First-principles data

| compound | symmetry | method | result |
|---|---|---|---|
| Cd4PbS5 | #44 | PBEsol | average volume per atom 26 Å3/atom |
| As2Fe3O8 | #2 | HISS | highest spin magnetic moment among all atomic sites 3.558 Bohr magnetons |